Computed values

CaI3In (Cmcm) by DFT-r2SCAN => density 4.42 g/cm³, energy above competing phases 14 meV/atom, cohesive energy 2.97 eV/atom
Mg2Ag5Cd (C2/m) by r2SCAN+rVV10 => density 8.26 g/cm³, energy above competing phases 7 meV/atom, cohesive energy 2.73 eV/atom, states at Fermi level 0.27 per eV per atom
N3NbSc2 (I4/mmm) by DFT-r2SCAN => density 5.65 g/cm³, energy above competing phases 102 meV/atom, cohesive energy 6.68 eV/atom, states at Fermi level 0.27 per eV per atom
FeIn31Se16Sn16 (P2) by r2SCAN+rVV10 => density 5.45 g/cm³, energy above competing phases 79 meV/atom, cohesive energy 3.16 eV/atom, states at Fermi level 0.01 per eV per atom
lithium nickel orthosilicate (Pmn21) by r2SCAN+U => density 3.42 g/cm³, energy above competing phases 34 meV/atom
AsO3Sc (Pnma) by DFT-r2SCAN => density 4.68 g/cm³, energy above competing phases 80 meV/atom, cohesive energy 5.57 eV/atom
PbCu32Hg15O64 (I-4) by r2SCAN+U => density 8.41 g/cm³, energy above competing phases 63 meV/atom, states at Fermi level 0.11 per eV per atom
AgF6LuRb2 (I4/m) by DFT-r2SCAN => density 5.22 g/cm³, energy above competing phases 24 meV/atom, cohesive energy 4.58 eV/atom